First-principles data

| Formula | Symmetry | System | Functional | Result |
|---|---|---|---|---|
| Si | #227 | silicon recoil atom, single 15.7 eV recoil event, 4 Si nearest neighbours, 144-atom supercell at 0 K, initial velocity ~3° from [211] and 22° from the vector to one of those neighbours, aimed to miss the Si atom 2.2 Å ahead by 0.9 Å | r2SCAN molecular dynamics | distance of the struck atom from its site (at 3.27 fs) 0.34 Å; distance of the struck atom from its site (at 5.54 fs) 0.56 Å; distance of the struck atom from its site (at 8.03 fs) 0.77 Å; distance of the struck atom from its site (at 11.06 fs) 0.98 Å; distance of the struck atom from its site (at 16.67 fs) 1.22 Å; distance of the struck atom from its site (at 24.75 fs) 1.47 Å |
| Al2O3 | - | aluminum recoil atom, α-Al2O3 structure type, 6 coordinating O atoms, supercell of 190 atoms at 0 K, launched along [0.57 0.43 -1 -0.31] with 39.1 eV of kinetic energy, 3° from the vector to a coordinating atom, O atom 1.9 Å ahead lying 0.1 Å off the recoil line, individual trajectory | r2SCAN molecular dynamics | distance of the struck atom from its site (at 36.37 fs) 0.99 Å; distance of the struck atom from its site (at 53.55 fs) 0.89 Å; distance of the struck atom from its site (at 81.15 fs) 0.54 Å; distance of the struck atom from its site (at 122.17 fs) 0.23 Å; distance of the struck atom from its site (at 181.43 fs) 0.08 Å |